DFT results

We ran r2SCAN+rVV10 on BaCdTe2 (space group I-42d) and found that its heat of formation is -1.2 eV per atom.
When Ba1 N2 O1 W1 (space group Amm2, no. 38) is calculated with DFT-r2SCAN, the heat of formation is -1.5 eV per atom.